* tungsten monoboride in C2/c, neutral B-site vacancy (VB), calculated in a cell of 32 atoms: r²SCAN electronic density of states near the Fermi level (within about 0.4 eV) 0.311 states/eV per atom
* B1 lutetium monosulfide: GGA-PBE electronic density of states near the Fermi level (within about 0.4 eV) 0.399 states/eV per atom, G<sub>VRH</sub> 41.46 GPa, Hill Young's modulus E<sub>H</sub> 109.6 GPa, elastic tensor component C<sub>11</sub> 258.7 GPa, elastic tensor component C<sub>12</sub> 24.27 GPa, elastic tensor component C<sub>44</sub> 17.00 GPa
* chromium cobalt oxide CrCo<sub>3</sub>O<sub>8</sub> in R-3m: PBE+D3(BJ) electronic density of states near the Fermi level (within about 0.4 eV) 0.797 states/eV per atom, spin polarization near the Fermi level -13.83 %, highest spin moment of any atom 1.386 Bohr magnetons
* strontium aluminum germanide SrAlGe in P-6m2, neutral Sr-site vacancy (VSr), calculated in a cell of 24 atoms: SCAN electronic density of states near the Fermi level (within about 0.4 eV) 0.284 states/eV per atom
* rock-salt titanium nitride, neutral Ti-site vacancy (VTi), calculated in a cell of 32 atoms: GGA-PBEsol electronic density of states near the Fermi level (within about 0.4 eV) 0.398 states/eV per atom
* zirconium titanium nitride Zr<sub>5</sub>TiN<sub>6</sub> in Pmmm, Nb replacing Zr (NbZr) (site 1 of 3), 1 out of 10: r²SCAN electronic density of states near the Fermi level (within about 0.4 eV) 0.356 states/eV per atom
* CoPt<sub>3</sub>Ge<sub>2</sub>Si<sub>2</sub> in Pm, neutral Co antisite on the Si site (CoSi) (6-fold site), calculated in a cell of 32 atoms: r²SCAN electronic density of states near the Fermi level (within about 0.4 eV) 0.268 states/eV per atom, spin polarization near the Fermi level -4.82 %, M<sub>tot</sub> per cell 3.945 Bohr magnetons, highest spin moment of any atom 2.213 Bohr magnetons
* lithium molybdenum oxide LiMoO<sub>3</sub> in R-3c: GGA-PBE electronic density of states near the Fermi level (within about 0.4 eV) 0.293 states/eV per atom
* WMoGe2Si2 in Amm2: RPBE electronic density of states near the Fermi level (within about 0.4 eV) 0.188 states/eV per atom
* copper monotelluride, P replacing Te (PTe) in a sheet, with 25% phosphorus: LDA (remark: doubtful) electronic density of states near the Fermi level (within about 0.4 eV) 0.343 states/eV per atom
* titanium carbide Ti<sub>4</sub>C<sub>3</sub> in R-3m, Zn replacing Ti (ZnTi) (site 2 of 2), 1 out of 16: GGA-PBEsol electronic density of states near the Fermi level (within about 0.4 eV) 0.538 states/eV per atom
* 2H-tantalum disulfide, neutral S-site vacancy (VS), calculated in a cell of 24 atoms: PBE+D3(BJ) (remark: doubtful) electronic density of states near the Fermi level (within about 0.4 eV) 0.494 states/eV per atom